Computed values

PBEsol gives Pb_Sc in O7 Sc2 Ti2 in C2/m (16.7% Pb doping) a net spin moment of the cell of 1 μB and a largest spin moment on one atom of 0.128 μB. MACE-MPA-0 (machine-learned potential) gives Sb3Al3P2As4 in Cm a shear modulus (Hill average) of 21.11 GPa, a Young's modulus (Hill average) of 55.99 GPa, a highest zone-centre vibration of the computed cell of 355.8 cm⁻¹, a Poisson's ratio (Hill average) of 0.326, a longitudinal speed of sound in a polycrystal of 4.239 km/s and a transverse speed of sound in a polycrystal of 2.152 km/s. PBEsol predicts that As_Si (site 4 of 9) in ordered Ge0.1Si0.9 in R3m (1 in every 27 substituted) (remark: doubtful: it includes the strain energy of another functional's geometry) has a substitution energy of 0.48 eV. PBEsol gives a Nb1 W3(010) slab in Cmmm (6.7-Å-thick slab) a mean distance to the nearest neighbour of 2.705 Å, a distance between the film's outermost nuclei of 4.633 Å and a shortest distance between two atoms of 2.671 Å. r²SCAN+D4 gives Ga2 In4 S1 Se5 in Cm a mean electron mass of 0.13 electron masses. SevenNet-0 (machine-learned potential) predicts that a Cd1 Mg1 O3 Zn1(11-20) slab in P3m1 (9.4-Å-thick slab) has a surface energy of 1.21 J/m². LAK gives an isolated sheet of ordered WSe1.5Te0.5 in C2/m (1L) a mean electron mass of 0.40 electron masses. PBEsol predicts that an isolated sheet of Bi2 In1 Sb1 Te6 (remark: doubtful) has an ionization potential of 5.31 eV. PBEsol gives wurtzite cadmium(II) telluride in P63mc a lattice constant a of 4.592 Å, a lattice constant c of 7.529 Å, a density of 5.798 g/cm³, a mean distance to the nearest neighbour of 2.815 Å and a shortest distance between two atoms of 2.815 Å. Experiment gives it a = 4.57, c = 7.47 Å (hexagonal) and a density of 5.9 g/cm³ (wurtzite, 300 K). SCAN gives an isolated sheet of Bi1 Ge1 Sb1 Te4 a calculated band gap of 0.49 eV. PBE gives PtNiAl2 in Pmn21 a lattice constant a of 4.142 Å, a lattice constant b of 5.218 Å, a lattice constant c of 5.205 Å, a density of 9.084 g/cm³, a mean distance to the nearest neighbour of 2.510 Å and a shortest distance between two atoms of 2.479 Å. PBE predicts that an isolated sheet of Nb1 S4 Sn1 (remark: doubtful: the cell and its end members may not have kept one structure) has an energy of mixing from SnS2 and NbS2 as such sheets of 56.22 meV/atom.